First-principles data

At the r2SCAN+D3(BJ) level, tolovkite (IrSbS) shows a total (electronic + ionic) dielectric constant of 19.
At the DFT (PBEsol) level, cubic perovskite rubidium magnesium chloride ((110) biaxial strain, ε = +1%) shows a total (electronic + ionic) dielectric constant of 10.
According to r2SCAN+D4, LaSeCl (Pnma) has a total (electronic + ionic) dielectric constant of 18.
According to DFT (PBEsol), RbInO2 (R-3m) (at the lattice parameters of KInO2) has a total (electronic + ionic) dielectric constant of 10.
At the DFT (r2SCAN) level, Cd2AlNO2 (Cmc21) (remark: doubtful) shows a total (electronic + ionic) dielectric constant of 10.
According to DFT (PBEsol), monocalcium aluminate (CaAl2O4) (P21/m) (uniaxial [100] strain of +1.2%) has a total (electronic + ionic) dielectric constant of 11.
According to DFT (r2SCAN), Mg2Zn2SSe3 (P3m1) (uniaxial [11-20] strain of +2%) has a total (electronic + ionic) dielectric constant of 8.
According to DFT (PBEsol), CsRbNa2Se2 (P4mm) has a total (electronic + ionic) dielectric constant of 9.